Calculated properties

Crystal	Case	Functional	Remark	Result
wurtzite gallium nitride	aluminum at the gallium position next to manganese at the gallium position, charge +1, spin 3/2, about C1 symmetry, nucleus: Al with 4 N at 1.88 to 1.90 Å, part of the defect, 3.21 Å from the atom with the most spin	PBEsol on HSE06 geometries	the isotropic part lacks core polarization	isotropic ²⁷Al hyperfine coupling a 7.73 MHz; axial ²⁷Al hyperfine coupling b (A∥ = a + 2b) 0.81 MHz
hydroxyl-covered monoclinic ZrO₂(1̄11) with a bridging OH density of 4.5 × 10¹⁴ cm⁻²	surface Zr atom (bonded to 6 O, and to Cl of the adsorbate; 1.5 Å below the adsorbate-free surface's top heavy atom) beside intact adsorbed SiH2Cl2, surface coverage 0.75 nm⁻²	r2SCAN on r2SCAN+rVV10 geometries	at best metastable, as a reacted form is lower; a bond of the surface opens	Bader charge of Zr (ground state) 2.64 e; Bader charge of Zr (with the core hole, counting its charge) 2.69 e
Mg-doped wurtzite ZnS with Mg on 4.17% of cation sites	relaxed lattice parameters and positions (zero stress), one Zn₄₆Mg₂S₄₈ SQS, no configurational averaging	r2SCAN+rVV10	not checked against measurements	longitudinal sound speed along c at open circuit 6.11 km/s
O vacancy in the vicinity of the a-Al₂O₃/a-HfO₂ interface	distance to interface 1 = 0.1 Å, in a-Al₂O₃, nearest neighbors 1 × Al, 2 × Hf	HSE06	one site in one model; this method missed its lab check	isotropic Hf-177 hyperfine coupling of the atom with the most spin (charge state -1) 29.7 MHz
one S atom on free-standing monolayer 1H-MoS2 with O in place of one S of the upper face	transition-state structure for through-plane transport	HSE06-D3(BJ) on r2SCAN+rVV10 geometries	bonds of the sheet break open; the guest pulls one of the sheet's atoms from its place; changing places with one of the sheet's atoms may be far easier	calculated gap between the filled and empty levels at Γ (in a periodic sheet of 81 atoms) 1.29 eV
amorphous In-Ga-Zn oxide (In:Ga:Zn = 1:1:2)	Zn atom (bonded to 5 O at 1.97 to 2.45 Å), defect-free, quenched sample 7	r²SCAN	such values missed their lab check; a learned potential made the glass	quadrupole coupling C_Q of ⁶⁷Zn 17.0 MHz; field-gradient asymmetry η 0.80
one H2 molecule on free-standing monolayer 1H-MoS2 with two neighbouring S vacancies in the upper face	in its physisorption well on the upper side	r2SCAN+rVV10	the molecule can also react with the sheet	height of its centre of mass above the sheet's mid-plane 3.85 Å; lateral distance of its centre of mass from the defect's centre 1.67 Å; acute angle between the molecule's axis and the sheet's normal 49 degrees; Bader charge of the molecule -0.01 e; shortest distance from the molecule's H to the sheet's S 3.34 Å; shortest distance from the molecule's H to the sheet's Mo 3.90 Å
amorphous gallium zinc oxide with an atomic Ga:Zn ratio of 5:1	O atom (of a hydroxyl; neighbours Ga at 1.84 Å (which has 4 O), Ga at 1.95 Å (5 O); H at 0.977 Å; 0.98 Å from the defect) at interstitial H (charge +1; as a hydroxyl; nearest metals Ga at 2.4 Å, Ga at 2.4 Å, Ga at 2.8 Å, Zn at 2.9 Å and Ga at 3.0 Å)	r2SCAN ΔSCF	a learned potential made the glass; without the cell's charged background, about 0.2 eV higher per unit of positive charge	core-level O 1s binding-energy shift (relative to its element's mean in the defect-free film) 1.91 eV